Computed values

According to PET-OMat-S (machine-learned potential), monoclinic ZrTiFe2H2 [C2/m, No. 12] has a transverse wave speed cT in a polycrystalline solid of 2.986 km s⁻¹ and a θD^el of 455.9 K.
At the DFT-r2SCAN level, a (010)-oriented surface of monoclinic barium metavanadate [C2/m, No. 12] (3.7 Å thick) shows an ionization potential of 7.2 eV.
At the DFT-PBEsol level, Mg3TaPd4 [P4/mmm] shows a density of states within about 0.4 eV of the Fermi energy of 0.412 states/eV per atom.
At the DFT-r2SCAN level, the (110) surface of HfAg4Zn5 [P4/mmm] (8.7 Å film) (remark: doubtful) shows a density of states within about 0.2 eV of the Fermi energy of 0.452 states/eV per atom.
According to PET-MAD-S 1.6 (machine-learned potential), monoclinic Ga6AlInAs6Sb2 [Pm, No. 6] has a longitudinal sound speed in the polycrystalline material of 4.496 km s⁻¹, a transverse wave speed cT in a polycrystalline solid of 2.578 km s⁻¹ and a θD^el of 291.6 K.
According to DFT-r2SCAN, a Ga_Co center (site 2 of 2) in tetragonal TiCo4Al5 [P4/mmm, No. 123] (1 out of 16) has a density of states within about 0.4 eV of the Fermi energy of 0.534 states/eV per atom.
According to DFT-r2SCAN, As substituting for Sn (12-fold site) in Mn3Sn2Se2 [R-3m] (1 in 8) has a density of states within about 0.4 eV of the Fermi energy of 0.578 states/eV per atom, a spin polarization P close to the Fermi level of -0.71 %, a net μ_spin per cell of 31.71 μ_B and a maximum local spin moment of 2.869 μ_B.
At the r2SCAN+rVV10 level, rhombohedral CoTeBr [R3m, No. 160] shows a length of lattice vector a of 3.592 Å, a unit-cell parameter c of 18.80 Å, a mass density of 6.319 g/cm3, an average nearest-neighbor distance of 2.503 Å and an average bond length from Co to its 6 closest atoms of 2.505 Å.
At the WC level, a V_Ge⁰ center (site 5 of 5) in orthorhombic SnGe11 [C222, No. 21] (24-atom cell, Sn-rich growth conditions) (remark: doubtful: it includes the strain energy of another functional's geometry) shows a formation energy E_f of 2.2 eV.
At the DFT-r2SCAN level, monoclinic Ta3Nb2VC6 [C2/m, No. 12] shows a minimum interatomic distance of 2.175 Å.
At the RPA@r2SCAN level, MgCdTe2 [P4/mmm] shows an energy of mixing ΔE_mix (reference states: CdTe and MgTe, both in space group Fm-3m) of 18.26 meV per atom.
At the DFT-HSE06 level, a Ta_Sc center (3-fold site) in hexagonal Sc4InN3 [P6_3/mmc, No. 194] (1 out of 24) (remark: doubtful: it includes the strain energy of another functional's geometry) shows a substitution energy of 1.5 eV.
At the DFT-r2SCAN level, a V_Hf⁰ center (site 1 of 3) in orthorhombic Hf5Ga6 [Cmmm, No. 65] (44-atom cell, Hf-rich growth conditions) shows a formation energy E_f of 3.2 eV.
According to N12, a Sb_Te center in tetragonal BeCu2SiTe4 [I-42m, No. 121] (1 out of 16) has a calculated gap between the highest occupied and lowest unoccupied levels of 0.000 eV.
According to OFR2, orthorhombic TiCu2Ni3 [Imm2, No. 44] has a density of states within about 0.4 eV of the Fermi energy of 0.735 states/eV per atom and an energy of mixing ΔE_mix (reference states: TiCu5 and TiNi5, both in space group F-43m) of 5.115 meV per atom.
At the PET-OMat-S (machine-learned potential) level, rhombohedral GeSb3 [R-3m, No. 166] shows a shear modulus (VRH average) of 8.09 GPa, a Young's modulus (Voigt–Reuss–Hill average) of 22.59 GPa, a C11 of 79.09 GPa, a C12 of 33.75 GPa, a C13 of 25.25 GPa and a C33 of 34.85 GPa.
According to DFT-r2SCAN, a (0001)-oriented surface of hexagonal V3Zn3Al [P6_3/m, No. 176] (8.7 Å thick) has an average nearest-neighbor distance of 2.575 Å, a distance between the top and bottom atomic planes of the slab of 6.913 Å and a minimum interatomic distance of 2.461 Å.
At the DFT-HSE06 level, monoclinic Ba2Sr2Au4As3P [C2, No. 5] shows an E_f of -0.9 eV per atom.
At the PET-MAD-S 1.6 (machine-learned potential) level, rhombohedral SrMg2Pt [R3m, No. 160] shows a mean atomic volume of 26 Å³ per atom.
According to MS0, a P_N center in NaCl-type cerium nitride (doped with 6.25% phosphorus) has a density of states within about 0.4 eV of the Fermi energy of 1.123 states/eV per atom.
According to DFT-PBEsol, a (001)-oriented surface of orthorhombic Ti2NbIn [Cmcm, No. 63] (9.4 Å thick) has a calculated band gap of 0.0 eV.
According to PET-OMat-S (machine-learned potential), a Sn_Si⁰ center (site 2 of 9) in monoclinic Sn7Si9 [Cm, No. 8] (48-atom cell, Si-rich growth conditions) has a formation energy E_f of -0.3 eV.
According to DFT-PBEsol, hexagonal Y3RhGa3Si2 [P-62m, No. 189] has a density of states within about 0.2 eV of the Fermi energy of 0.245 states/eV per atom, a shear modulus (VRH average) of 70.21 GPa, a Young's modulus (Voigt–Reuss–Hill average) of 172.7 GPa, a C11 of 175.8 GPa, a C12 of 61.98 GPa and a C13 of 72.14 GPa.
At the MACE-MPA-0 (machine-learned potential) level, triclinic Au3Sn3Bi2Sb [P1, No. 1] shows a shear modulus (VRH average) of 8.54 GPa, a Young's modulus (Voigt–Reuss–Hill average) of 24.19 GPa, a Γ-point frequency of the computational cell's topmost phonon branch of 136.8 cm^-1, an energy of mixing ΔE_mix (reference states: AuSnSb and AuSnBi, both in space group R3) of 0.626 meV per atom, a Poisson's ratio (Hill) of 0.416 and a longitudinal sound speed in the polycrystalline material of 2.427 km s⁻¹.